We ran EV93 on Zr_Zn (site 3 of 3) in 6H-zinc sulphide (sublattice concentration 1/18) (remark: doubtful) and found that its total magnetization of the cell is 2.006 μB and its maximum local spin moment is 1.188 μB. When a neutral Ge vacancy (4-fold site) in NiNbGe2 (P4/nmm) (32-atom cell) is calculated with HSE06 hybrid DFT (remark: doubtful), the total magnetization of the cell is 4.03 μB. We ran r2SCAN meta-GGA on C_O in geikielite (magnesium titanate) (sublattice concentration 1/24) and found that its total magnetization of the cell is 2 μB and its maximum local spin moment is 1.074 μB. We ran r2SCAN meta-GGA on Si_Ga (4-fold site) in inverse spinel copper(II) gallate (Imma, orthorhombic) (sublattice concentration 1/8) and found that its total magnetization of the cell is 3 μB and its maximum local spin moment is 0.607 μB. When a neutral Zr-on-Sc antisite (site 1 of 2) in Sc2PbZrO6 (R3) (70-atom cell) is calculated with DFT (PBEsol), the total magnetization of the cell is 1 μB and the maximum local spin moment is 0.132 μB. We ran MVS on neutral Ga_As in Ga4NP2As (P-4m2, tetragonal) (32 atoms per supercell) (remark: doubtful: the moment doesn't fit the electron count, so bands are partly filled on this k-mesh) and found that its total magnetization of the cell is 0.661 μB and its maximum local spin moment is 0.070 μB. We ran r2SCAN meta-GGA on Ge_Ga in gallium vanadate (GaVO4) (Cmcm, orthorhombic) (sublattice concentration 1/6) and found that its total magnetization of the cell is 1 μB and its maximum local spin moment is 0.254 μB. We ran mTASK on neutral Y_i in Y2ZrO5 (C2/c, monoclinic) (32 atoms per supercell) and found that its total magnetization of the cell is 1 μB and its maximum local spin moment is 0.400 μB. When a neutral Rh vacancy in NiRhF6 (R-3) (32-atom cell) is calculated with r2SCAN+rVV10, the total magnetization of the cell is 9 μB and the maximum local spin moment is 1.818 μB. When N_S in Ba2Se3S (P1, triclinic) (25% N substitution) is calculated with optPBE-vdW, the total magnetization of the cell is 1 μB and the maximum local spin moment is 0.441 μB. We ran LDA+U on Zn_Ta in cubic KTO (sublattice concentration 1/8) and found that its total magnetization of the cell is 2.917 μB and its maximum local spin moment is 0.260 μB. When Zn_Ga (site 4 of 4) in Ga4SeS3 (P-6m2, hexagonal) (sublattice concentration 1/24) is calculated with DD-RSH-CAM (remark: doubtful), the total magnetization of the cell is 0.500 μB and the maximum local spin moment is 0.098 μB. We ran r2SCAN meta-GGA on neutral V_Rb in rubidium tellurate (Rb2TeO4) (I4/mmm, tetragonal) (35 atoms per supercell) and found that its total magnetization of the cell is 1 μB and its maximum local spin moment is 0.064 μB. We ran rVV10 on Cd_Cu in copper metasilicate (CuSiO3) (Pmma, orthorhombic) (sublattice concentration 1/8) (remark: not the ground state) and found that its total magnetization of the cell is 7 μB and its maximum local spin moment is 0.670 μB. We ran SCAN on Sc substituting for Hf in Ba3Hf2O7 (I4/mmm) (1 in 4) (remark: doubtful) and found that its total magnetization of the cell is 1 μB. We ran r2SCAN meta-GGA on neutral V_O (site 1 of 3) in FeTeO3F (P21/c, monoclinic) (48 atoms per supercell) (remark: not the ground state) and found that its total magnetization of the cell is 38 μB and its maximum local spin moment is 4.061 μB. We ran DFT (PBEsol) on Bi_Sr in BaSr2Sc2O6 (I4/mmm, tetragonal) (sublattice concentration 1/6) (remark: doubtful) and found that its total magnetization of the cell is 0.125 μB and its maximum local spin moment is 0.004 μB. We ran SCAN0 on Sn_Sb in Ca3SbBr3 (Pm-3m, cubic) (sublattice concentration 1/4) (remark: doubtful) and found that its total magnetization of the cell is 0.250 μB and its maximum local spin moment is 0.083 μB. We ran DFT (PBEsol) on Bi substituting for Se in Be3ZnSe4 (P-43m) (1 in 32) and found that its total magnetization of the cell is 1 μB and its maximum local spin moment is 0.160 μB. We ran DFT (PBEsol) on Nb substituting for Cr in CrIr3 (Pm-3m) (1 in 8) (remark: doubtful) and found that its total magnetization of the cell is 8.416 μB. When Fe_In (site 3 of 3) in In6NPAs4 (C2, monoclinic) (sublattice concentration 1/24) is calculated with Hartree-Fock, the total magnetization of the cell is 3 μB and the maximum local spin moment is 4.502 μB. When neutral V_Co in Ag3CuCo2Sn2 (R-3m, rhombohedral) (32 atoms per supercell) is calculated with vdW-DF-C09 (remark: doubtful), the total magnetization of the cell is 0.854 μB. When Ba_K in KLa2TaO6 (R3, rhombohedral) (sublattice concentration 1/4) is calculated with r2SCAN+D3(BJ), the total magnetization of the cell is 1 μB and the maximum local spin moment is 0.247 μB. When As_Se (next to 3 K, 2 Sr and 1 Th) in K2SrThSe4 (P2/m, monoclinic) (sublattice concentration 1/16) is calculated with r2SCAN+D4, the total magnetization of the cell is 1 μB and the maximum local spin moment is 0.570 μB.